First-principles data

At the r²SCAN on r²SCAN+rVV10 geometries level, a C atom (bonded to 3 H and N; one of 2 alike) of intact adsorbed SiMe3(NMe2) on amorphous HfO2 with 6.7 F per nm² (coverage 0.84 per nm²) (remark: one small patch, and a learned potential made the glass; the surface is metastable, as it has a lower form) shows a ground-state Bader charge of C of 0.23 e, an atoms-in-molecules (AIM) charge on C with the core vacancy present and its charge counted of -0.78 e, a Bader electrons gained by the adsorbate upon core-hole creation (overestimates the charge transfer) of 0.10 and a range of initial-state C 1s core-level shifts among like atoms (max − min) of 0.20 eV.
At the HSE06 on r²SCAN geometries level, tantalum-doped P6₃mc ZnO with 2.08% substitution on the zinc sublattice (8.8×10²⁰ dopant atoms/cm³) (periodic doping, neutral charge state, lattice vectors held at pristine r2SCAN values, 3m symmetry at the dopant, SOC off) (remark: not checked against measurements; its carriers are neither clearly free nor bound) shows a zone-folding-corrected conduction-band group velocity relative to the undoped band's, at the Fermi level that one electron per dopant would give of 0.88, an unfolded CB spectral weight at E<sub>F</sub> assuming 1 e⁻ per dopant of 75 %, a Ta contribution to the conduction band at the energy reached by filling it with one electron per dopant of 1.7 % and a site-projected conduction-band weight (replaced atom, before doping, at the level reached with one electron per dopant) of 1.0 %.